a-SiO2 terminated by OH at an areal density of 4.1 nm⁻², band of the antisymmetric C-H stretch of CH3 bonded to O (4 modes per cell) at the reacting site after the step O-H* + SiPh(OMe)3 → O-SiPh(OMe)2* + MeOH, A_cell = 1.5 nm² | rev-vdW-DF2 (remark: not checked against measurements; one small patch, and a learned potential made the glass; the product may have lower forms) | infrared intensity per cell for polarization perpendicular to the surface: 25 km/mol
(2×1)-reconstructed Si(100) surface with each dimer atom capped by a single H, band of the Si-H stretch of SiH bonded to three Si (3 modes per cell) at the reacting site before the step Si-H* + Si(nPr)Cl3 → Si-Si(nPr)Cl2* + HCl, A_cell = 1.2 nm² | r2SCAN+rVV10 (remark: not checked against measurements; this method's intensities are noisy on Si and Ge, and weak ones by twofold or more) | infrared intensity per cell for polarization perpendicular to the surface: 56 km/mol